Simulation summary

When a S-on-O substitution complexed with a Sc-on-Hf substitution in monoclinic hafnium dioxide (charge +1, on the O site with 3 Hf at 2.04 to 2.14 Å, atom: S with 1 O at 1.70 Å, 1 Sc at 2.46 Å and 5 Hf at 2.50 to 3.34 Å, part of the defect) is calculated with PBEsol ΔSCF on r2SCAN geometries (remark: such values missed their lab check, which had only other elements), the S 2p binding energy minus that of sulfur substituting for oxygen in charge state 0 is 2.60 eV.

When an Ag-on-Zn substitution complexed with the S vacancy in sphalerite (zinc(II) sulfide) (charge -1, atom: S with 3 Zn at 2.29 to 2.31 Å and 1 Ag at 2.75 Å, 2.2 Å from the defect) is calculated with HSE06 ΔSCF on r2SCAN geometries (remark: such values missed their lab check, which had only other elements), the binding-energy shift of the S 2p photoemission peak from its position in the defect-free material is -0.89 eV.